{"formula": "Ti3AgN", "sg": "Cmcm", "xc": "r²SCAN", "average Ti Bader charge [e]": 1.23, "average Ag Bader charge [e]": -1.68, "average N Bader charge [e]": -2.00}
{"formula": "Ca₂Ir₂In", "sg": "C2/c, #15", "xc": "r²SCAN", "average Ca Bader charge [e]": 1.37, "average Ir Bader charge [e]": -1.44, "average In Bader charge [e]": 0.13}
{"formula": "Sr2SnGeTe4", "sg": "P2/m", "xc": "r²SCAN+rVV10", "average Sr Bader charge [e]": 1.45, "average Sn Bader charge [e]": 0.78, "average Ge Bader charge [e]": 0.59, "average Te Bader charge [e]": -1.07}
{"formula": "BaMgPtAg", "sg": "R3m, #160", "xc": "r²SCAN", "average Ba Bader charge [e]": 1.25, "average Mg Bader charge [e]": 1.47, "average Pt Bader charge [e]": -1.89, "average Ag Bader charge [e]": -0.84}